r2SCAN+rVV10 run on a free-standing (010) film of 8 cation layers cut from monoclinic (P21/c) HfO2, bare (remark: not checked against measurements) finished: surface stress component parallel to the 5.09 Å lattice vector (positive = tensile) = 0.95 N/m, transverse surface stress (90° to the 5.09 Å cell axis, tensile > 0) = 5.06 N/m, absolute shear surface stress along the 5.09 Å lattice vector = 0.32 N/m